Calculated properties

formula	space group	system	functional	remark	result
Si	Fd-3m	Ti on Si's site at the perfect screw dislocation, Burgers vector 1/2⟨110⟩, line along ⟨110⟩, core structure: glide set, reconstructed with a double period, one defect per 15.4 Å of line	dielectric-dependent r2SCAN hybrid on r2SCAN geometries	the same calculation in r2SCAN missed its lab check	defect–dislocation binding energy for q = 0, positive for attraction 1.29 eV
cubic C1 Si1	F4̄3m	interstitial F at the core of the 30° Shockley partial dislocation with Si core atoms, Burgers vector 1/6⟨112⟩, line along ⟨110⟩, glide plane (111), core structure: glide set, with its core atoms paired along the line, one defect per 12.3 Å of line	r²SCAN	this method missed its lab check in Si	defect–dislocation binding energy for q = +1, positive for attraction 3.72 eV
GaAs	F-43m	B on Ga's site at the Ga core of the Lomer edge dislocation, Burgers vector 1/2⟨110⟩, line along ⟨110⟩, glide plane (001), core structure: 5/7 ring, one defect per 16.0 Å of line	r²SCAN	this method missed its lab check in Si; the clean dislocation would itself be charged; the crystal between the cell's cores is strongly sheared	defect–dislocation binding energy for q = 0, positive for attraction 1.09 eV
InP	F-43m	Bi on P's site at the P core of the 90° Shockley partial, Burgers vector 1/6⟨112⟩, line along ⟨110⟩, glide plane (111), core structure: glide set, with the double-period reconstruction, one defect per 16.7 Å of line	HSE06 on r2SCAN geometries	the same calculation in r2SCAN missed its lab check in Si	defect–dislocation interaction energy, attraction counted as positive, Fermi energy 0.55 eV above the valence band edge 0.53 eV; defect–dislocation interaction energy, attraction counted as positive, Fermi energy 1.35 eV above the valence band edge 0.53 eV
cubic Ge	Fd3̄m	N_i at the Lomer dislocation, Burgers vector 1/2⟨110⟩, line along ⟨110⟩, glide plane (001), core structure: 5/7 ring, one defect per 16.1 Å of line	r²SCAN	this method missed its lab check in Si; may be much too strong, as the cell's other dislocations add to the shear; the clean dislocation would itself be charged; the crystal between the cell's cores is strongly sheared	defect–dislocation binding energy for q = +1, positive for attraction 1.40 eV
cubic gallium antimonide GaSb	F4̄3m	cadmium on the gallium sublattice at the Ga-core 90° Shockley partial dislocation, Burgers vector 1/6⟨112⟩, line along ⟨110⟩, glide plane (111), core structure: glide set, with the double-period reconstruction, one defect per 17.3 Å of line	HSE06 on r2SCAN geometries	the same calculation in r2SCAN missed its lab check in Si; includes the potential of a charged line, which depends on the cell; an electronic state is unsure	defect–dislocation binding energy for q = -1, positive for attraction 0.16 eV